Computed values

compound, space group, case, functional, remark, result
intragranular diffusion of Si in bulk Ru, -, -, PBEsol, the same calculation in r2SCAN missed its lab check, energy of the substitutional Si above the most stable state of Si there 0.00 eV; energy of the pair of substitutional Si and a vacancy on Ru sites above the most stable state of Si there 2.74 eV
hexagonal Co (cobalt metal), P63/mmc, "close-packed step edges (alternating A/B) on the (0001) face, unreconstructed, one layer high, from the vicinal (0 1 -1 10) surface with terraces 10.6 Å wide, with two sorts of step in turn, for the Co atom with 10 neighbours within 2.92 Å", PBEsol, -, outward displacement from the bulk site (normal to the vicinal surface) 0.06 Å; mean change in its bond lengths from the bulk 0.1 %; centre of its occupied d states (relative to the Fermi level) -2.09 eV; atomic magnetic moment 1.68 μB
amorphous gallium-zinc oxide (1:2 Ga:Zn), -, "Zn atom (bonded to 4 O; to 3 O without the defect; 2.59 Å from the defect) at an O vacancy with one H 2.1 Å away (charge +1; as H on metal; the missing O was bonded to 3 Ga; the metals nearest to the vacant site are Ga at 1.9 Å, Ga at 2.2 Å, Ga at 2.4 Å, Zn at 2.6 Å and Zn at 2.7 Å)", r2SCAN, such values missed their lab check; a learned potential made the glass, quadrupole coupling C_Q of ⁶⁷Zn 34.7 MHz; field-gradient asymmetry η 0.34
surface reaction cyclo[CCHCHCHCCHCHCH](a) → CHCHCCHCHCHCCH(a) on the Rh(100) facet, -, -, optB88-vdW//rev-vdW-DF2, not checked against measurements, reaction energy (each species adsorbed separately) -1.28 eV
"fluorine-passivated anatase TiO2(101), 5.2 terminal + 5.2 bridging F per nm²", -, "I atom (bonded to Ti of the surface) of reacted SiH2I2 (split into FH2ISi (with F from the slab, with no bond to the surface) and I (on Ti)), coverage 0.86 per nm²", PBEsol ΔSCF on r2SCAN+rVV10 geometries, not checked against measurements; other products may be lower, core-level I 3d5/2 binding-energy shift (relative to I bonded to Si in gaseous SiH2I2) -1.03 eV
the reaction SiHCl3* → SiCl3* + H* on Si-terminated NbSi2(10-12) precovered with 7.8 CH3 per nm², -, 1.53 nm² cell, harmonic transition-state theory on RPBE//rev-vdW-DF2, "the surface itself rearranges; the layer rearranges into a higher form than its reference, and a lower one may exist; may include a further rebuilding of the surface; the saddle is mainly another motion than the bond's breaking; may be too fast, as any rise to the separated fragments isn't counted", "log10 of the reaction probability per collision from the gas (300 °C, if the layer doesn't block it) -23.2"
bond-breaking step MoO2F2* → MoO2F* + fluorine adatom on molybdenum (110) with a preadsorbed CH3 density of 7.1 nm⁻², -, 1.12 nm² cell, optB88-vdW//rev-vdW-DF2, "the same calculation in rev-vdW-DF2 missed its lab check on clean surfaces' barriers; the barrier may be too high, as the path starts above the reactants' lowest state; the saddle has no imaginary mode on a rigid slab", "activation barrier from the adsorbed reactant 0.95 eV; energy of the transition state relative to the gas-phase reactant -2.06 eV; energy of the transition state less that on the clean surface, both relative to the gas 1.61 eV"
antipolar Pbca-HfO2 with 6.25% of the host cations replaced by indium and 1.56% of the oxygen sites left vacant to compensate, -, "clamped to the polar phase's (001) plane at +2% biaxial strain, in its own lowest orientation, one quasi-random Hf30In2O63 cell", PBEsol, not checked against measurements, computed band gap (counting any defect levels) 3.62 eV
amorphous indium-zinc oxide (2:1 In:Zn), -, "O atom (neighbours Zn at 2.05 Å (which has 4 O), In at 2.06 Å (4 O), In at 2.16 Å (6 O), In at 2.24 Å (5 O)), defect-free, quenched sample 1, 1 eV broadening, energy scale calibrated to ZnO's measured peak", r2SCAN with half a core hole, such values missed their lab check; a learned potential made the glass, onset of the O K-edge absorption (where the cross-section reaches 0.25 Mb) 531.43 eV; centroid of the O K-edge absorption (over 528 to 548 eV) 538.55 eV; peak energy of the O K-edge absorption (1st of 3 peaks) 532.7 eV; peak energy of the O K-edge absorption (2nd of 3 peaks) 534.9 eV; peak energy of the O K-edge absorption (3rd of 3 peaks) 538.4 eV
gaseous Te(NHMe)(NEtMe), -, name: (ethylmethylamido)(methylamido)tellurium, ωB97X-D3(BJ), -, Hirshfeld charge on the Te atom 0.22 e; Hirshfeld charge on the methylamido ligand -0.11 e; Hirshfeld charge on the ethylmethylamido ligand -0.11 e
clean Ge(111)-2×2 with adatoms, -, "reaction GeH3Cl(g) → GeH3* + Cl* (dissociative adsorption; GeH3 goes to the Ge rest atom and Cl to the Ge adatom) at an adatom and the nearest rest atom (bare Ge and bare Ge), 1.66 nm² cell", RPBE//r2SCAN+rVV10, not checked against measurements, adsorption energy before reaction (negative if bound) 0.19 eV; reaction energy (from the separated reactants to the product) -0.75 eV
AlH(CH2CHCH2) adsorbed on Al-terminated NiAl(100), -, -, rev-vdW-DF2, "some starts fell apart, so it may be short-lived", shortest bond from adsorbate Al to surface Al 2.49 Å; shortest bond from adsorbate C to surface Al 2.03 Å; shortest bond from adsorbate H to surface Al 1.73 Å; Al-C bond length within the adsorbate 1.98 Å; longest C-C bond length within the adsorbate 1.54 Å; Al-H bond length within the adsorbate 1.77 Å
clean Si(100)-p(2×2) buckled-dimer surface after addition of 6.8 HBr per nm², -, "recoil ejection of H from the surface, kick along the outward normal to the H atom, which has 1 H-Si bond to the surface and lies 1.61 Å below the highest atom, 1.18 nm² cell at 0 K", r2SCAN molecular dynamics, not checked against measurements, outward kinetic energy left to the H once it has escaped (estimated after a recoil of 4.032 eV) 0.21 eV; outward kinetic energy left to the H once it has escaped (estimated after a recoil of 4.202 eV) 0.42 eV; outward kinetic energy left to the H once it has escaped (estimated after a recoil of 4.564 eV) 0.82 eV; outward kinetic energy left to the H once it has escaped (estimated after a recoil of 5.383 eV) 1.67 eV
Ge dangling bond back-bonded to two Ge and one O near the HfO2/Ge(001) interface, -, "0.4 Å into the Ge from interface 2, the lower (001) face of Ge against HfO2, total charge 0, reaction: among the atoms of Ge-H + HF, a step that breaks Ge-H, O-Hf, Hf-O, O-H and Hf-F and forms Ge-F, Hf-O and H-H", r2SCAN, "one path at one site in one model; a more direct path may be much lower; an end point may not be fully relaxed; may include a change elsewhere in the stack; more than one step, with one saddle converged; the path dips below its start; only H's modes are counted; not checked against measurements", zero-point correction to the forward barrier (with hydrogen) -0.135 eV; zero-point correction to the forward barrier (with deuterium) -0.095 eV; zero-point correction to the reverse barrier (with hydrogen) -0.028 eV; zero-point correction to the reverse barrier (with deuterium) -0.020 eV; zero-point correction to the reaction energy (with hydrogen) -0.106 eV; zero-point correction to the reaction energy (with deuterium) -0.075 eV
wurtzite aluminium nitride, -, "vacancy-Zn pair (V(N)–Zn(Al)), charge +1, spin 1/2, about Cs symmetry, nucleus: Al with 4 N at 1.84 to 1.90 Å, 3.14 Å from the atom with the most spin", DD-PBE0 on HSE06 geometries, -, quadrupole coupling eQVzz/h of ²⁷Al -3.80 MHz; net spin on the atom (in its Voronoi cell) 0.003 electrons
"a-Si3N4 (4.3 F nm⁻², 4.3 NH nm⁻²)", -, "etch step (*N)3SiF + FNO(g) → (*N)2SiF2 + *N(NO) (FNO breaking the Si-N back bond), at the Si that starts bonded to F at 1.58, N at 1.73, N at 1.77 and N at 1.80 Å, whose 1.77 Å bond breaks, 1.16 nm² cell", rev-vdW-DF2//r2SCAN+rVV10, "not checked against measurements; its edge-sharing tetrahedra may be unusually reactive; one patch of a glass that a learned potential made; one site of one small amorphous model; the surface is metastable, as it has a lower form", reaction energy (from the separated reactants to the product) -0.97 eV
Ir(acac)(CO)2 adsorbed on Ir(211) precovered with 7.7 CO per nm², -, "1.82 nm² cell, acac: acetylacetonate", rev-vdW-DF2, an adsorbed state may be short-lived; it may split as it lands, longest Ir-C bond length within the adsorbate 2.11 Å
a regular Si-Si bond with added 2 F near the interface of SiO2 on relaxed Si0.25Ge0.75(001), -, 0.7 Å into the Si0.25Ge0.75 from interface 2, HISS, one site in one model; not checked against measurements, binding energy (positive if bound) relative to 2 free F atoms (charge 0 before and after) 9.47 eV; binding energy (positive if bound) relative to 2 free F atoms (Fermi level at the VBM of Si0.25Ge0.75) 9.47 eV; binding energy (positive if bound) relative to 2 free F atoms (Fermi level at mid-gap of Si0.25Ge0.75) 9.47 eV; binding energy (positive if bound) relative to 2 free F atoms (Fermi level at the CBM of Si0.25Ge0.75) 9.47 eV
zincblende zinc monoselenide, F-43m, "H-In pair (H(i)–In(Zn)), charge 0, atom: In with 1 H at 1.81 Å and 4 Se at 2.63 to 2.84 Å, part of the defect", r2SCAN, -, Bader charge of In (ground state) 1.17 e
baddeleyite-type hafnium(IV) oxide, -, "W-Mg pair (W(Hf)–Mg(Hf)), charge +1, spin 1/2, about C1 symmetry, nucleus: O with 1 Mg at 2.01 Å and 2 Hf at 2.01 to 2.05 Å, 2.75 Å from the atom with the most spin", HSE06, this charge is never the stable one, principal ¹⁷O hyperfine value (smallest in size) -1.09 MHz; principal ¹⁷O hyperfine value (middle in size) -1.16 MHz; principal ¹⁷O hyperfine value (largest in size) -15.3 MHz; core-polarization part of the isotropic ¹⁷O hyperfine coupling 3.72 MHz
4H-SiC, P63mc, "Ga on Si's site next to Sc on Si's site, 4H polytype, charge -1, spin 1/2, on the hexagonal site of Si and the quasi-cubic site of Si, about Cs symmetry, nucleus: C with 3 Si at 1.82 to 1.85 Å and 1 Sc at 2.10 Å, 3.59 Å from the atom with the most spin, mean of 2 alike", r2SCAN on HSE06 geometries, -, net spin on the atom (in its Voronoi cell) 0.030 electrons
P migration at Pt(111) (toward the bulk), -, "2.1 P atoms/nm², from its most stable site on the surface to that up to 2.15 Å deep", rev-vdW-DF2 + harmonic transition-state theory, not checked against measurements; the highest saddle may be that of a move along the surface, log10 of the rate constant in s⁻¹ (200 °C) -3.8; log10 of the rate constant in s⁻¹ (300 °C) -0.9; log10 of the rate constant in s⁻¹ (400 °C) 1.1
bare MgO(100) surface, -, "recoil ejection of O from the surface, kick 50° from the outward normal at a random open azimuth to the O atom, which has 5 O-Mg bonds to the surface and is outermost, 1.41 nm² cell at 0 K", r2SCAN molecular dynamics, "not checked against measurements; it probably has to squeeze past another atom; from the kinematics of one elastic head-on hit from behind, so not a sputtering threshold", minimum He ion energy to give the threshold recoil 20.7 eV; minimum Ne ion energy to give the threshold recoil 13.4 eV; minimum Ar ion energy to give the threshold recoil 16.2 eV; minimum Kr ion energy to give the threshold recoil 24.6 eV; minimum Xe ion energy to give the threshold recoil 34.2 eV; minimum electron energy to give the threshold recoil 88.8 keV
reaction Al(N(CH3)2)(CH3)2* → Al(CH3)2* + N(CH3)2* on Al-terminated D023-ZrAl3(110), -, -, harmonic transition-state theory on RPBE//rev-vdW-DF2, -, "log10 of the forward rate constant in s⁻¹ (200 °C) 4.3; log10 of the forward rate constant in s⁻¹ (300 °C) 5.9; log10 of the forward rate constant in s⁻¹ (400 °C) 7.1; log10 of the backward rate constant in s⁻¹ (300 °C, per site at unit coverages) 2.8; log10 of the reaction probability per collision from the gas (300 °C) -7.3"
Ar at the coincidence interface of Cu(111) with bcc Ta(110), -, "one solute atom per 0.78 nm², matched at 14:10 surface cells, rotated by 10.2°, Ta strained by 3.1% and -2.7%", RPBE, "not checked against measurements; an idealized interface, with no sites tried inside the Ta", segregation energy from a substitutional site in bulk Cu (negative if bound) (most stable site) -0.71 eV
amorphous In-Ga-Zn oxide (In:Ga:Zn = 1:4:1), -, "O atom (bonded to 1 In, 1 Ga and 1 Zn; 3.48 Å from the defect) at an O vacancy holding one H (charge -1; as H on metal; the missing O was bonded to 3 Ga; nearest metals Ga at 1.5 Å, Ga at 2.1 Å, Ga at 2.4 Å, Ga at 3.7 Å and Ga at 3.8 Å)", r2SCAN, "not checked against measurements; a learned potential made the glass; metals trap two of the electrons, and in HSE06 such forms are almost never as stable as charge +1; without the cell's charged background, about 0.2 eV higher per unit of positive charge; with the core hole its sign may differ", initial-state O 1s binding-energy shift (relative to its element's mean in the defect-free film) -1.17 eV; initial-state O 1s binding-energy shift (relative to the same atom without the defect) -0.07 eV
non-crystalline Al2O3 carrying 7.2 OH per nm² of surface, -, "Ta atom (bonded to 4 N, and to O of the surface) of intact adsorbed Ta(NtBu)(NEt2)3, coverage 0.45 per nm²", r2SCAN ΔSCF on r2SCAN+rVV10 geometries, "its lab check passed, but had no case like this; one small patch, and a learned potential made the glass; the surface is metastable, as it has a lower form; its calibration, in a metal, may not carry over; at best metastable, as a reacted form is lower; less sure for a transition metal in a compound", "core-level Ta 4f7/2 binding energy (from the vacuum level of the adsorbate-free surface, calibrated to one measured line) 28.76 eV"
monoclinic diarsenic triselenide, P21/c, "Pt-on-As substitution, on the 4e site with 3 Se neighbours at a mean 2.42 Å", DD-RSH-CAM, "spin-orbit coupling matters here, and is left out; less sure for a partly filled d or f shell", transition level above valence band (+1/0) 0.59 eV; transition level below conduction band (+1/0) 1.57 eV; transition level above valence band (0/-1) 1.28 eV; transition level below conduction band (0/-1) 0.87 eV
a-InGaZnO4 at a low density of 5.53 g/cm³, -, "O atom (of a hydroxyl; neighbours Ga at 1.94 Å (which has 4 O), Zn at 2.08 Å (4 O), Zn at 2.11 Å (4 O); H at 0.986 Å; 0.99 Å from the defect) at interstitial H (charge +1; as a hydroxyl; nearest metals Zn at 2.5 Å, Ga at 2.5 Å, Zn at 2.5 Å, Ga at 2.7 Å and Zn at 3.0 Å), 1 eV broadening, energy scale calibrated to ZnO's measured peak", r2SCAN with a full core hole, not checked against measurements; a learned potential made the glass, peak cross-section of the O K-edge absorption (the only peak) 1.59 Mb
polar Pca2_1 Hf0.5Zr0.5O2(001) slab between the (110) faces of two molybdenum electrodes shorted together, -, "8 cation planes thick, ordered alloy, bcc Mo strained to fit the film, abrupt single-domain model, polarization counted from cubic fluorite, with V in place of all the outermost cations and 1/2 O added for each outermost cation at its top interface, polarized toward the top interface, at the interface that the polarization points away from", r2SCAN+rVV10, not checked against measurements, areal density of contacts from the film's O to the electrode's Mo 18.9 per nm²; shortest length of contacts from the film's O to the electrode's Mo 2.06 Å; mean length of contacts from the film's O to the electrode's Mo 2.18 Å; areal density of contacts from the film's Zr to the electrode's Mo 13.9 per nm²; shortest length of contacts from the film's Zr to the electrode's Mo 2.95 Å; mean length of contacts from the film's Zr to the electrode's Mo 3.43 Å
"hydroxylated α-cristobalite SiO2(101) (single silanols, 4.9 OH/nm²)", -, "band of the O-H stretch of OH bonded to Si (one mode per cell) at the reacting site before the step O-SiMe3* + SiH2(NEt2)2 → O-SiH2(NEt2)* + SiMe3(NEt2) (earlier: SiMe3(NMe2) binds at O-H and loses NMe2 as HNMe2), 1.6 nm² cell", PBEsol, not checked against measurements, "infrared intensity (per cell, field normal to the surface) 30 km/mol"
wurtzite zinc monoxide, -, "N at an interstitial site, charge 0, spin 1/2, about Cs symmetry, nucleus: Zn with 1 N at 1.93 Å and 3 O at 1.96 to 1.97 Å, 1.93 Å from the atom with the most spin", PBEsol on HSE06 geometries, the isotropic part lacks core polarization, isotropic ⁶⁷Zn hyperfine coupling a -24.5 MHz; axial ⁶⁷Zn hyperfine coupling b (A∥ = a + 2b) -1.66 MHz